Calculated properties

Q: What does r2SCAN give for an O atom (bonded to 3 In and 1 Ga; 2.83 Å from the defect) at interstitial H (charge -1; as a hydroxyl; nearest metals In at 2.6 Å, In at 2.6 Å, Ga at 2.7 Å, In at 2.7 Å and Ga at 3.0 Å) in amorphous indium gallium zinc oxide with an atomic ratio of In:Ga:Zn = 3:2:1 (remark: such values missed their lab check; a learned potential made the glass; it may ionize in a larger cell; metals trap two of the electrons, and in HSE06 such forms are almost never as stable as charge +1)?
A: The ¹⁷O QCC (C_Q) is 1.95 MHz and the electric field gradient asymmetry parameter is 0.82.

Task: estimate the B3LYP-D4/C-PCM with no outer waters result for aqueous [Ge(C2H4O2)(OH)3]⁻ (trigonal bipyramidal, singlet, ligand bound by 2 alcohol O; ligand, in any protonation state: ethylene glycol).
Answer: shortest bond length from Ge to the ligand's alcohol O 1.850 Å, longest bond length from Ge to the ligand's alcohol O 1.909 Å, shortest Ge–OH bond length 1.826 angstrom and length of the longest germanium–hydroxide bond 1.873 angstrom

Task: estimate the r2SCAN result for vacancy-mediated In diffusion in zirconium disilicide (ZrSi₂) (space group Cmcm, no. 63) (on Si's site, paired with a vacancy of Si, axes c < a < b) (remark: this method missed its lab check).
Answer: extrinsic diffusion activation energy (fixed vacancy concentration) 1.22 eV

Q: What does r2SCAN+rVV10 give for the etch step F2(g) → F (on a further H) + F (on a further Si), with the surface's Si-H parted, which frees HF (the first reaction of F2 near the Si-H end group's bond of (*Si)(*SiH)2SiH) on H-terminated Si(110) (one H per surface Si atom) (1.25 nm² cell) (remark: this method missed its lab check on barriers; another bond may react more easily; no saddle was found)?
A: The reaction barrier relative to the initial structure of the pathway is 0.00 eV.

Q: What does optB88-vdW//rev-vdW-DF2 give for RhF* dissociation to Rh* and F* on Rh(111) at a preadsorbed Zn coverage of 11.9 nm⁻² (1.01 nm² cell) (remark: the same calculation in rev-vdW-DF2 missed its lab check on clean surfaces' barriers)?
A: The forward barrier Ea,fwd, referenced to the adsorbed reactant is 0.14 eV and the transition-state destabilization relative to the clean surface, both energies referenced to the gas (positive = less stable) is -1.98 eV.

Task: estimate the r2SCAN+rVV10 result for a Cl atom (bonded to Al; accepting an H bond from O) of intact adsorbed AlMe2Cl on α-quartz SiO₂(101̄0) (vicinal silanol density 7.6 nm⁻²) (coverage 0.76 per nm²).
Answer: chlorine–aluminum bond length 2.20 angstrom, H···A distance as acceptor A in O–H···A 2.08 angstrom and height z (z = 0 at the top heavy atom of the adsorbate-free surface) 2.3 angstrom

Task: estimate the G0W0@ωB97X-D3(BJ)//ωB97X-D3(BJ) result for gaseous Ge(dmamp)2 (name: bis(1-dimethylamino-2-methyl-2-propoxo)germanium).
Answer: binding energy of occupied level 1, counted from the highest, with levels of like energy grouped 7.3 eV, binding energy of occupied level 2, counted from the highest, with levels of like energy grouped 8.7 eV, binding energy of occupied level 3, counted from the highest, with levels of like energy grouped 9.1 eV, binding energy of occupied level 4, counted from the highest, with levels of like energy grouped 9.4 eV, binding energy of occupied level 5, counted from the highest, with levels of like energy grouped 9.8 eV and binding energy of occupied level 6, counted from the highest, with levels of like energy grouped 9.9 eV

Q: What does PBE0-D3(BJ)//ωB97X-D3(BJ) give for the gas-phase dissociative ionization e⁻ + SbH(NEtMe)2 → SbH(NEtMe) + NEtMe⁺ (rearranged) + 2 e⁻ (remark: not checked against measurements)?
A: The 0 K thermochemical limit for the reaction is 7.29 eV.

Task: estimate the BEEF-vdW on rev-vdW-DF2 geometries result for an ordered monolayer of the phosphonic acid C6H7O3P (R-PO(OH)2 → RPO3H* + H*, R = phenyl, H* on a surface anion) on clean MgO(100) surface (3.25 molecules per nm², 2 per cell) (remark: not checked against measurements).
Answer: reaction energy per molecule relative to the uncoated surface and gas-phase molecules (negative = favorable) -2.23 eV

Q: What does transition-state theory on HSE06-D3(BJ)//r2SCAN+rVV10 with a ωB97M-V cluster correction give for the reaction N-SiI3* + NH3 → N-SiI2(NH2)* + HI (co-reactant's ligand exchange; following N-H* + SiI4 → N-SiI3* + HI; the grafted Si is bonded to one NH of the surface) on β-Si3N4(0001) with 6.0 NH2 and 6.0 NH per nm² (1.50 nm² cell) (remark: r2SCAN+rVV10 missed its lab check on barriers)?
A: The common logarithm of the reaction rate in s⁻¹ per open site under 1 Torr of reactant gas at 100 °C is -1.8, the common logarithm of the reaction rate in s⁻¹ per open site under 1 Torr of reactant gas at 200 °C is -1.1, the common logarithm of the reaction rate in s⁻¹ per open site under 1 Torr of reactant gas at 300 °C is -0.7, the common logarithm of the reaction rate in s⁻¹ per open site under 1 Torr of reactant gas at 400 °C is -0.4, the log10(kf/s⁻¹) at 100 °C starting from the adsorbed pre-reaction complex is 5.9 and the log10(kf/s⁻¹) at 200 °C starting from the adsorbed pre-reaction complex is 7.4.

Q: What does binary-encounter-Bethe (BEB) theory on G0W0 levels//ωB97X-D3(BJ) give for gaseous SnMe3(OSiH3) (name: trimethyl(siloxo)tin) (remark: not checked against measurements)?
A: The kiz (Maxwellian, Te = 2 eV) is 3.9e-16 m³/s, the kiz (Maxwellian, Te = 3 eV) is 3.6e-15 m³/s, the kiz (Maxwellian, Te = 5 eV) is 2.5e-14 m³/s and the kiz (Maxwellian, Te = 10 eV) is 1.4e-13 m³/s.

Q: What does LAK on r2SCAN geometries give for an O atom (bonded to 2 In and 2 Zn; 3.24 Å from the defect) at an O vacancy (charge +2; the missing O was bonded to 3 Zn; nearest metals Zn at 2.1 Å, Zn at 2.2 Å, Zn at 2.8 Å, Zn at 2.8 Å and Zn at 3.2 Å) in amorphous In-Zn oxide (In:Zn = 1:2) (remark: such values missed their lab check; a learned potential made the glass; the sign means little, as η is near 1)?
A: The ¹⁷O QCC (C_Q) is -3.37 MHz.

Q: What does r2SCAN with half a core hole give for the mean spectrum of 8 random O atoms in gallium zinc oxide (amorphous, 2 Ga per 1 Zn) (defect-free, quenched sample 7, 1 eV broadening, energy scale calibrated to ZnO's measured peak) (remark: such values missed their lab check; a learned potential made the glass)?
A: The O K-edge XANES onset energy at σ = 0.25 Mb is 532.75 eV, the O K-edge absorption centroid position in the 528–548 eV window is 539.31 eV and the oxygen K-shell absorption peak energy Ep (only peak) is 537.4 eV.

Task: estimate the RPBE//rev-vdW-DF2 result for the elementary step SiH₃Cl* → SiH₂Cl* + H* on δ-phase Ni₂Si(100) in the b < a < c axis setting (Ni termination) with Si pre-adsorbed at 13.4 per nm² (1.05 nm² cell) (remark: not checked against measurements; the surface itself rearranges).
Answer: surface reaction energy ΔE, each adsorbate in its own cell -1.31 eV

Q: What does r2SCAN+rVV10 with PBEsol's Born charges and ε∞ give for perovskite BaTiO₃:La,Ga (1 La_Ba + 1 Ga_Ti per 8 f.u.) (one quasi-random cell, stress-free, space group R3m, pseudocubic axes a ≤ b ≤ c, single domain at 0 K and fixed strain) (remark: this method missed its lab check; the cell is polar, so this may be a frozen ferroelectric's response)?
A: The lowest eigenvalue of ε(0) is 47.6, the intermediate principal static dielectric constant is 87.0 and the ε_static (largest eigenvalue) is 87.0.

Task: estimate the HSE06 ΔSCF on r2SCAN+rVV10 geometries result for a C atom (in C12H14Hf; bonded to H, 2 C and Hf; one of 8 alike) of the adsorbed product of the step O-H* + O-Hf(MeCp)2(OMe)* → (O)2Hf(MeCp)2* + MeOH (earlier: Hf(MeCp)2Me(OMe) binds at O-H and loses Me as CH4) on hydroxylated monoclinic HfO2(-111), with 2.3 terminal OH and 2.3 bridging OH per nm² (coverage 0.76 per nm²) (remark: not checked against measurements; the product may have lower forms).
Answer: core-level C 1s binding-energy shift (relative to C bonded to H, 2 C and Hf in gaseous Hf(MeCp)2Me(OMe), a mean over 4 such atoms) -0.07 eV

Q: What does r2SCAN give for the S_N substitutional at an N dangling-bond site with two Si and one Ga neighbour, near a Si₃N₄/polar-face GaN interface (1.4 Å into the amorphous Si3N4 from interface 1, the Ga face, (0001), of GaN against Si3N4) (remark: one site in one model; shallow levels aren't counted)?
A: The equilibrium defect charge state across the full band gap of GaN is 0.00 e.

Q: What does rev-vdW-DF2 give for an ordered monolayer of the sulfonic acid C4H10O3S (R-SO3H → RSO3* + H*, R = butyl, H* on a surface anion) on bare rutile SnO₂(110) (2.33 molecules per nm², 1 per cell) (remark: this kind of calculation missed its lab check; sensitive to the slab's thickness)?
A: The monolayer height, measured from the uncoated surface's highest atom to the molecules' highest atom with H omitted is 3.0 angstrom.

Q: What does r2SCAN+rVV10 on r2SCAN geometries give for iridium interstitial in amorphous Y₂O₃ (charge +1, mean over cells) (remark: not checked against measurements; a learned potential made the glass; a lower path may be missing)?
A: The ΔE‡ for 10 Å migration from the lowest-energy site is 3.95 eV.

Q: What does TASK on r2SCAN geometries give for InGaZnO₄ (space group R3m) doped with 1.4×10²¹ cm⁻³ La on 11.1% of the Zn sites (crystal with Ga and Zn in separate layers, periodic array of neutral dopants, at the undoped r2SCAN lattice, no spin-orbit coupling) (remark: not checked against measurements)?
A: The Fermi level relative to the conduction band minimum is 1.223 eV.

Task: estimate the B3LYP-D4/C-PCM result for OH⁻-mediated Zr–O bond scission in the ZrO₂ model cluster Zr(OH)₂F-OZr(OH)₃ in water (3 further explicit waters, etchant at 1 mol/L, hydrolysis) (remark: this method missed its lab check; the metal has fewer neighbors than in many solids, so may react far more easily than its film; the metal may hold too few waters; ωB97M-V's barriers on metals are below measured ones; forms with a further bridge, which can be much lower, were left out).
Answer: G(top) − G(bottom) at 25 °C for the two points that set the ωB97M-V barrier 51.0 kJ mol⁻¹

Q: What does PBEsol on HSE06 geometries give for Re on C's site in C (space group Fd-3m) (charge +1, spin 1, about Td symmetry, nucleus: C with 4 C at 1.51 to 1.56 Å, 2.59 Å from the atom with the most spin, mean of 12 alike)?
A: The A_iso(¹³C) is 20.6 MHz, the anisotropic ¹³C HFC A_aniso (A∥ = A_iso + 2A_aniso) is 2.11 MHz and the site spin magnetisation (Voronoi-cell integration) is 0.030 electrons.

Q: What does HSE06 on r2SCAN+rVV10 geometries give for polar orthorhombic (Pca21) HfO2 with Sr on 6.25% of the cation sites and compensating vacancies on 3.12% of the O sites ((111) film at 0% biaxial strain, one quasi-random Hf30Sr2O62 cell, uniform polarization reversal with the polar and spacer layers swapping roles) (remark: not checked against measurements)?
A: The barrier height for polarization switching is 63.3 meV per formula unit.

Task: estimate the r2SCAN on HSE06 geometries result for a N–Si defect pair (N_O–Si_Y) in C-type yttrium(III) oxide (charge -1, spin 1/2, on the Y site with 6 O at a mean 2.28 Å, about C1 symmetry, nucleus: O with 1 Si at 1.69 Å and 3 Y at 2.50 to 2.78 Å, 2.62 Å from the atom with the most spin) (remark: this charge is never the stable one).
Answer: ¹⁷O quadrupole coupling constant -4.00 MHz and site spin magnetisation (Voronoi-cell integration) 0.048 electrons

Q: What does r2SCAN+rVV10 give for RuCp2 adsorbed on bare Pt(111) (coverage 0.94 per nm², intact) (remark: the program warned about an electronic state; partly dissociated, with a bond stretched by over 18%)?
A: The min. d(Ru–Pt), adsorbate Ru to surface Pt is 2.50 angstrom, the min. d(C–Pt), adsorbate C to surface Pt is 2.07 angstrom, the largest Δr(Ru–C) upon adsorption is 2.369 angstrom, the maximum change in C–C bond length upon adsorption is 0.088 angstrom and the largest Δr(C–H) upon adsorption is 0.019 angstrom.

Q: What does optB86b-vdW on r2SCAN geometries give for Sn hopping between interstitial positions in molybdenum mononitride (MoN) (space group Pnma, no. 62) (axes b < c < a) (remark: not checked against measurements; the perfect host can distort, which makes this less sure)?
A: The activation energy for migration in the [010] direction is 2.92 eV, the 3D migration barrier is 3.39 eV and the highest saddle-point energy along the Sn diffusion path relative to bulk Sn is 13.82 eV.

Task: estimate the HSE06 result for a Si dangling bond (backed by two Si and one Ge, a centre of the Pb family) with added Cl near the interface of SiO2 on Si0.75Ge0.25(001) strained to Si (0.9 Å into the Si0.75Ge0.25 from interface 1) (remark: one site in one model; the site was built around H, so may be tight; a lower structure may be missing; not checked against measurements).
Answer: Cl binding energy at fixed charge state q = 0 (free-atom reference, positive = bound) 3.81 eV, binding energy with respect to free atomic chlorine (positive if favorable) for a Fermi level at the Si₀.₇₅Ge₀.₂₅ valence band edge 3.81 eV, BE w.r.t. free Cl atom (positive = bound, midgap EF in Si₀.₇₅Ge₀.₂₅) 3.81 eV and energy released on binding a free Cl atom with the Fermi level at the bottom of the Si₀.₇₅Ge₀.₂₅ conduction band 3.46 eV

Task: estimate the PBEsol result for a lone Pt adatom on stepped Ru(0001) at the B step (triangular microfacet).
Answer: minimum Ru distance at the step's foot 2.55 angstrom, net Bader charge at the bottom of the step -0.43 e and absolute value of the Hirshfeld magnetic moment at the step's foot 0.00 μ_B

Q: What does optB88-vdW//rev-vdW-DF2 give for N(CH₃)₂ ligand loss, Mo((CH₃)₃CN)2(N(CH₃)₂)2(ads) → Mo((CH₃)₃CN)2(N(CH₃)₂)(ads) + N(CH₃)₂(ads), on Mo(110) with 24.0 B atoms/nm² preadsorbed (1.75 nm² cell) (remark: the same calculation in rev-vdW-DF2 missed its lab check on clean surfaces' barriers; the search may have missed a lower arrangement of the layer)?
A: The forward barrier Ea,fwd, referenced to the adsorbed reactant is 0.34 eV and the transition-state destabilization relative to the clean surface, both energies referenced to the gas (positive = less stable) is 0.04 eV.

Q: What does LC-ωPBE-D3(BJ)/SMD//B3LYP-D4 give for the reaction of H₃O⁺(aq) with the low-k SiOCH model cluster Si(OH)₃-CH₃ that hydrolyzes the Si–C bond (1 further explicit water, etchant at 1 mol/L, dissociative path) (remark: this method missed its lab check; with so few waters the barrier may be far off)?
A: The Gibbs free energy barrier at 25 °C (largest rise from the reactants or any preceding minimum) is 162.0 kJ mol⁻¹ and the common logarithm of the transition-state theory (TST) rate per bond per second in 1 molar etchant at 25 °C is -15.6.

Q: What does PBEsol on r2SCAN geometries give for rhenium interstitial in amorphous ZrB₂ (relaxed from the largest voids, mean over sites) (remark: not checked against measurements; a learned potential made the glass)?
A: The E_sol (ref. bulk Re) is 0.04 eV.

Task: estimate the PBEsol ΔSCF on r2SCAN+rVV10 geometries result for a C atom (in C2H5Zn; bonded to 2 H, C and Zn) of the adsorbed product of the step S-H* + ZnEt2 → S-ZnEt* + C2H6 on zinc-blende ZnS(110), with one H2S for each top Zn, a third of them split into SH and H (coverage 0.82 per nm²) (remark: not checked against measurements; the surface is metastable, as it has a lower form; the product may have lower forms).
Answer: C 1s core-level shift vs. C bonded to 2 H, C and Zn in gas-phase ZnEt2 -1.97 eV